First-principles data

SrSc₂PbO₆ [P4/mmm] (at a pressure of 3 GPa) was studied in GGA-PBEsol, where its relative volume variation equals -2.192 %. Within GGA-PBEsol, YMg₃Si₂ [P6/mmm] (at a pressure of 1.5 GPa) is found to have a relative volume variation of -2.280 %.